Simulation summary

With MS-B86bl, we obtain for cubic Ba2ZrSnO6 (space group Fm-3m) a volume per atom of 15 Å³ per atom.
Calculations on trigonal Ge3Si (space group P3m1) with PET-OMAD-S (machine-learned potential) yield a volume per atom of 22 Å³ per atom.
Calculations on rhombohedral PdAu2Zn2 (space group R-3m) (-0.5% biaxial strain in the (0001) plane) with DFT-HSE06 yield a volume per atom of 16 Å³ per atom.
With PET-MAD-S 1.6 (machine-learned potential), we obtain for rhombohedral CdPb3S3Se (space group R3m) a G_Hill of 21.65 GPa, a polycrystalline Young's modulus (Hill) of 57.79 GPa, an elastic constant C11 of 80.01 GPa, an elastic constant C12 of 47.64 GPa, an elastic constant C13 of 45.84 GPa and an elastic constant C33 of 86.42 GPa.
With DD-r2SCANH, we obtain for cubic aluminium arsenide a calculated energy gap of 2.3 eV. Experiment gives it a band gap of 2.2 eV (zinc blende, 300 K).
With MS2, we obtain for hexagonal NbIrLi (space group P-62m) a volume per atom of 14 Å³ per atom.
Calculations on cubic Gd6Ga2CO (space group Fm-3m) with DFT-PBEsol yield a calculated energy gap of 0.0 eV.
Calculations on tetragonal Cs2NiF5 (space group P4/mmm) (-1.2% uniaxial strain along [001]) with DFT-HSE06 yield a calculated energy gap of 3.7 eV.
Calculations on trigonal AgSnGaF6 (space group P312) (at 15 GPa) with DFT-PBEsol (remark: without LO-TO splitting) yield a maximum zone-center phonon frequency (no LO-TO splitting) of 555 cm⁻¹.
Calculations on Ir2BiSbP2 (space group P21) with BEEF-vdW yield a formation enthalpy of -0.4 eV atom⁻¹.
With DFT (LDA), we obtain for L12 Cu3Ag (space group Pm-3m) an elastic constant C12 of 157.5 GPa, an elastic constant C44 of 91.61 GPa, a Poisson's ratio νH in the Hill approximation of 0.355, a longitudinal sound velocity vl (polycrystalline) of 4.969 km/s, a S-wave velocity of the polycrystalline material of 2.353 km/s and a Debye temperature derived from elastic moduli of 342.1 K.
With DFT-r2SCAN, we obtain for CdSiP2 (space group I-42d) (+1% uniaxial strain along [100]) a volume per atom of 21 Å³ per atom.
Calculations on trigonal GeSi5 (space group P3m1) (-2.25% biaxial strain in the (0001) plane) with DFT-r2SCAN yield a lattice parameter a of 3.784 angstrom, a lattice constant c of 9.564 angstrom, a volumetric mass density of 2.983 g/cm^3, an avg. NN distance rNN of 2.335 angstrom, a shortest center-to-vertex distance in the Si coordination polyhedron of 2.328 angstrom and a largest Si–ligand distance in the first coordination shell of 2.396 angstrom.
Calculations on monoclinic Cd2Zn2S3Se (space group Pm) with PET-OMat-S (machine-learned potential) yield a G_Hill of 22.32 GPa, a polycrystalline Young's modulus (Hill) of 59.22 GPa, a Poisson's ratio νH in the Hill approximation of 0.327, a longitudinal sound velocity vl (polycrystalline) of 4.339 km/s, a S-wave velocity of the polycrystalline material of 2.201 km/s and a Debye temperature derived from elastic moduli of 254.9 K.
Calculations on orthorhombic Zn2PN3 (space group Cmc2_1) (+2% uniaxial strain along [100]) with PET-OMat-S (machine-learned potential) yield a strain energy per atom of 3.242 meV per atom and a σ (uniaxial, tension positive) of 4.827 GPa.
With DFT-r2SCAN, we obtain for monoclinic Fe4Ga4SiGe (space group C2/m) (remark: not the ground state) a D(E) averaged from about 0.4 eV below to about 0.4 eV above EF of 0.559 states/eV per atom, a near-EF spin polarization of -47.27 %, a maximum zone-centre phonon frequency ω_max of the modelled cell of 354.8 cm⁻¹ and a largest local spin magnetic moment μ_spin of 2.219 μ_B.
Calculations on rhombohedral RuZr (space group R-3m) with DFT-r2SCAN yield a Debye temperature derived from elastic moduli of 400.9 K.
Calculations on tetragonal CaSnTe2 (space group P4/mmm) with DFT-HSE06 yield a formation enthalpy of -1.1 eV atom⁻¹.
Calculations on rhombohedral BeHgMg2S4 (space group R3m) with DFT-PBEsol (remark: doubtful) yield a static dielectric constant κ of 10.
Calculations on BaS3 (space group Aea2) (+1.2% uniaxial strain along [010]) with DFT-PBEsol yield a strain energy per atom of 0.370 meV per atom and a σ (uniaxial, tension positive) of 0.378 GPa.
Calculations on orthorhombic MnCu5 (space group Cmmm) with DFT-HSE06 yield a formation enthalpy of 0.0 eV atom⁻¹.
Calculations on NbTi5C3N3 (space group P4mm) with PET-MAD-S 1.6 (machine-learned potential) yield a formation enthalpy of -1.5 eV atom⁻¹.
Calculations on trigonal TiSi2C3 (space group P3m1) (at 5 GPa) with TM yield a volume per atom of 11 Å³ per atom.
Calculations on In5Al3P8 (space group R3m) with DFT-PBEsol yield a formation enthalpy of -0.3 eV atom⁻¹.